cubic AlIr [Pm-3m, cubic], random substitution of aluminum by copper, concentration 24% on the aluminum sublattice, 11.8 per 100 sites overall; DFT-PBEsol; typical d$_{NN}$(Cu–Cu): 2.95 angstrom; typical interatomic distance from copper to the closest aluminum atom: 2.93 angstrom; typical interatomic distance from copper to the closest iridium atom: 2.56 angstrom; typical d$_{NN}$(Al–Al): 2.97 angstrom; typical interatomic distance from aluminum to the closest iridium atom: 2.55 angstrom; typical d$_{NN}$(Ir–Ir): 2.96 angstrom
CuAl [C2/m], randomly placed Al atoms on Cu sites, 3.0 per 100 lattice sites, or 6% of the Cu sites; DFT-PBEsol; typical d$_{NN}$(Cu–Cu): 2.55 angstrom; typical interatomic distance from copper to the closest aluminum atom: 2.45 angstrom; typical d$_{NN}$(Al–Al): 2.84 angstrom
tetragonal Al$_2$Cu [I4/mcm, tetragonal], random distribution of copper vacancies, concentration 19% on the copper sublattice, 6.2 per 100 sites overall; DFT-PBEsol; typical d$_{NN}$(Cu–Cu): 2.42 angstrom; typical interatomic distance from copper to the closest aluminum atom: 2.52 angstrom; typical d$_{NN}$(Al–Al): 2.71 angstrom